Formula & Case & Method & Remark & Quadrupole coupling C_Q of ⁷¹Ga [MHz] \\
\hline
amorphous Ga2O3 & Ga atom (bonded to 5 O; 3.66 Å from the defect) at an O vacancy holding one H (charge +1; as H on metal; the missing O was bonded to 3 Ga; nearest metals Ga at 2.0 Å, Ga at 2.0 Å, Ga at 2.2 Å, Ga at 3.1 Å and Ga at 3.3 Å) & LAK on r²SCAN geometries & such values missed their lab check; a learned potential made the glass; the sign means little, as η is near 1 & 18.8 \\